Calculated properties

compound  system  method  remark  result
a-SiOCN (11 at.% H, Si40O40N18C10H14 supercell)  reaction Si-N + HCl → Si-Cl + H-N of one molecule with one Si-N bond, at one 1.75 Å bond picked for a low product, with the attacked Si bonded to 2 O and 2 N, and the leaving N to 3 Si at angles of 125° and 126° to the bond  PBE0-D3(BJ) on r2SCAN+rVV10 geometries  the glass is a bond-switching model; the highest of 2 saddles  calculated Γ-point band gap of the cell at the transition state 6.17 eV
phosphosilicate glass with one P to eight Si (modelled as Si32P4O74)  reaction P-O + HF → P-F + H-O of one molecule with one P-O bond, at one 1.59 Å bond picked for a low product, with the attacked P bonded to 4 O, and the leaving O to 2 P at an angle of 132° to the bond  r2SCAN+rVV10  the glass is a bond-switching model; the highest of 2 saddles; the H passes by way of another atom; a higher saddle may lie on the way  calculated Γ-point band gap of the cell at the transition state 5.02 eV
a-Si2N2O  reaction Si-O + NH3 → Si-NH2 + H-O of one molecule with one Si-O bond, at one 1.64 Å bond picked as typical, with the attacked Si bonded to 1 O and 3 N, and the leaving O to 2 Si at an angle of 114° to the bond  PBE0-D3(BJ) on r2SCAN+rVV10 geometries  a learned potential made the glass  calculated HOMO–LUMO gap at Γ of the initial molecule-free cell 4.96 eV; calculated band gap Eg of the simulation cell (Γ point, pre-reactive complex) 5.00 eV
amorphous SiC:H dielectric whose H atomic fraction is 42% (represented by Si40C44H60)  reaction Si-Si + NH3 → Si-NH2 + H-Si of one molecule with one Si-Si bond, at one 2.21 Å bond picked as typical, with the attacked Si bonded to 1 H, 2 C and 1 Si, and the leaving Si to 3 C and 1 Si at angles of 88°, 100° and 115° to the bond  PBE0-D3(BJ) on r2SCAN+rVV10 geometries  the glass is a bond-switching model; the attacked bond doesn't fully break  calculated Γ-point band gap of the cell at the transition state 4.31 eV; calculated supercell band gap at Γ in the product state 4.18 eV
low-k organosilicate glass (SiCOH) with a 2:3 CH3:Si ratio (Si27C18O45H54 supercell)  reaction Si-O + NH3 → Si-NH2 + H-O of one molecule with one Si-O bond, at one 1.64 Å bond picked for a low transition state, with the attacked Si bonded to 3 O and 1 C, and the leaving O to 2 Si at an angle of 130° to the bond  r2SCAN+rVV10  the glass is a bond-switching model  calculated HOMO–LUMO gap at Γ of the initial molecule-free cell 6.12 eV; calculated band gap Eg of the simulation cell (Γ point, pre-reactive complex) 4.74 eV; calculated Γ-point band gap of the cell at the transition state 5.07 eV; calculated supercell band gap at Γ in the product state 5.47 eV
low-density SiO2 glass  reaction Si-O + HF → Si-F + H-O of one molecule with one Si-O bond, at one 1.62 Å bond picked for a low transition state, with the attacked Si bonded to 4 O, and the leaving O to 2 Si at an angle of 129° to the bond  PBE0-D3(BJ) on r2SCAN+rVV10 geometries  the glass is a bond-switching model; the attacked bond doesn't fully break  calculated Γ-point band gap of the cell at the transition state 8.24 eV; calculated supercell band gap at Γ in the product state 8.04 eV
a-HfO2  reaction Hf-O + HBr → Hf-Br + H-O of one molecule with one Hf-O bond, at one 2.08 Å bond picked for a low product, with the attacked Hf bonded to 6 O, and the leaving O to 3 Hf at angles of 111° and 139° to the bond  PBE0-D3(BJ) on r2SCAN+rVV10 geometries  a learned potential made the glass; the molecule falls apart with no barrier  calculated supercell band gap at Γ in the product state 6.25 eV
amorphous SiCN:H with a hydrogen content of 39 at.% (simulation cell Si36N22C28H54)  reaction Si-N + HBr → Si-Br + H-N of one molecule with one Si-N bond, at one 1.79 Å bond picked for a low product, with the attacked Si bonded to 4 N, and the leaving N to 3 Si at angles of 112° and 127° to the bond  PBE0-D3(BJ) on r2SCAN+rVV10 geometries  the glass is a bond-switching model  calculated HOMO–LUMO gap at Γ of the initial molecule-free cell 5.46 eV; calculated band gap Eg of the simulation cell (Γ point, pre-reactive complex) 5.46 eV; calculated Γ-point band gap of the cell at the transition state 5.27 eV; calculated supercell band gap at Γ in the product state 5.48 eV
a-SiBCN (8 at.% H, Si28B24N54C8H10 supercell)  reaction Si-N + H2 → Si-H + H-N of one molecule with one Si-N bond, at one 1.77 Å bond picked as typical, with the attacked Si bonded to 4 N, and the leaving N to 1 B and 2 Si at angles of 110° and 130° to the bond  r2SCAN+rVV10  the glass is a bond-switching model; this glass's gap and easiest reactions may be those of defects; the highest of 2 saddles; the attacked bond doesn't fully break  calculated Γ-point band gap of the cell at the transition state 2.46 eV
organosilicate glass (SiCOH) with one methyl group to each Si (modelled as Si22C22O33H66)  reaction Si-O + HCl → Si-Cl + H-O of one molecule with one Si-O bond, at one 1.64 Å bond picked for a low transition state, with the attacked Si bonded to O at 1.62, O at 1.64, O at 1.65 and C at 1.84 Å, and the leaving O to 2 Si at an angle of 127° to the bond  PBE0-D3(BJ) on r2SCAN+rVV10 geometries  the glass is a bond-switching model  calculated HOMO–LUMO gap at Γ of the initial molecule-free cell 7.60 eV; calculated band gap Eg of the simulation cell (Γ point, pre-reactive complex) 7.74 eV; calculated Γ-point band gap of the cell at the transition state 7.67 eV; calculated supercell band gap at Γ in the product state 7.53 eV
Si36O75H6 model of amorphous SiO2 with a 1:6 OH-to-Si ratio  reaction Si-OH + H2O → Si-OH + H2O of one molecule with one Si-OH bond, at one 1.61 Å bond picked for a low transition state, with the attacked Si bonded to 4 O, and the leaving O to 1 H and 1 Si at an angle of 120° to the bond  r2SCAN+rVV10  the glass is a bond-switching model  calculated HOMO–LUMO gap at Γ of the initial molecule-free cell 6.12 eV; calculated band gap Eg of the simulation cell (Γ point, pre-reactive complex) 5.89 eV; calculated Γ-point band gap of the cell at the transition state 5.91 eV; calculated supercell band gap at Γ in the product state 6.12 eV
a-AlN  reaction Al-N + HCl → Al-Cl + H-N of one molecule with one Al-N bond, at one 1.9 Å bond picked as typical, with the attacked Al bonded to 4 N, and the leaving N to 4 Al at angles of 112°, 116° and 121° to the bond  PBE0-D3(BJ) on r2SCAN+rVV10 geometries  a learned potential made the glass; the molecule falls apart with no barrier; the attacked bond doesn't fully break  calculated supercell band gap at Γ in the product state 4.01 eV